Computed values

crystal  case  theory  remark  solution energy (taking up monoclinic ZrO2 and giving off monoclinic HfO2) [eV per Zr]
unsupported (101) nanosheet comprising 6 cationic layers of t-HfO<sub>2</sub> (P42/nmc)  indexed on a 3.6 × 3.6 × 5.2 Å cell, bare, doped with 1 Zr for Hf per 45 Å² cell, dopants in the second cation layer  one-shot HSE06 on r2SCAN+rVV10 orbitals and geometries  not checked against measurements; the doped film is only metastable  -0.046